DFT results

C11H12ClNO4S (space group P-1, #2)
functional: r²SCAN+rVV10
m_e* (8° from [100]): 4.9 mₑ
effective mass of electrons (8° from the normal to the a–c plane): 6.3 mₑ
electron effective mass perpendicular to the ab plane: 50 mₑ

Lu(OH)3 (space group R-3)
functional: HSE06
calculated electronic band gap: 6.64 eV

barium tin chloride (Ba5SnCl5) (space group C2/m, #12)
functional: r²SCAN+rVV10
ratio of absorption cross-section to particle volume for a small sphere suspended in water at wavelengths of 400 to 700 nm: 18 μm²/μm³
ratio of absorption cross-section to particle volume for a small sphere suspended in water at wavelengths of 700 to 1350 nm: 10 μm²/μm³

CSTiZr (space group P-3m1, #164)
functional: r2SCAN
ρλ product along the least favorable axis: 57.3 ×10⁻¹⁶ Ω m²

magnesium cadmium telluride (MgCd7Te8) (space group F-43m, #216)
functional: r²SCAN+rVV10
average net Bader charge per Mg atom: 1.60 e
average net Bader charge per Cd atom: 0.61 e
average net Bader charge per Te atom: -0.73 e

magnesium cadmium sulfide (MgCdS2) (space group P3m1, #156)
functional: r2SCAN
average electron effective mass: 0.23 mₑ

scandium niobium nitride (Sc5NbN6) (space group C2/m, #12)
functional: r2SCAN
interband imaginary permittivity ε″ at 0.5 eV: 9.7
interband imaginary permittivity ε″ at 0.75 eV: 3.0
interband imaginary permittivity ε″ at 1 eV: 3.4
interband imaginary permittivity ε″ at 1.25 eV: 2.4
interband imaginary permittivity ε″ at 1.5 eV: 1.8
interband imaginary permittivity ε″ at 2 eV: 1.5

Ba4Ga6O12S (space group I-43m, #217)
functional: r2SCAN
magnitude of the Ga quadrupole coupling constant: 16.2 MHz
frequency of the uppermost Ga NQR line: 8.12 MHz
EFG tensor eigenvalue V_zz for O: 7.67 ×10²¹ V/m²
EFG asymmetry (O): 0.44
magnitude of the O quadrupole coupling constant: 4.75 MHz
frequency of the uppermost O NQR line: 1.38 MHz

CaAg7Zn5 intermetallic (space group Imm2, #44)
functional: r2SCAN
N_3d(E_F) of Ca in states/(eV·Ca atom): 0.45
N_4d(E_F) of Ag in states/(eV·Ag atom): 0.037
N_3d(E_F) of Zn in states/(eV·Zn atom): 0.006

barium gold selenide (Ba4AuSe3) (space group Pm-3m, #221)
functional: r²SCAN+rVV10
interband imaginary permittivity ε″ at 3 eV: 3.1
interband imaginary permittivity ε″ at 5 eV: 4.5

magnesium chromium titanium sulfide (Mg2Cr3TiS8) (space group R-3m, #166)
functional: r2SCAN
opposite-spin valence band edge below the VBM: 1.45 eV
E_CBM(opposite spin) − E_CBM: 0.04 eV

Zr3CuGa3 intermetallic (space group C2/m, #12)
functional: r2SCAN
calculated electronic band gap: 0.00 eV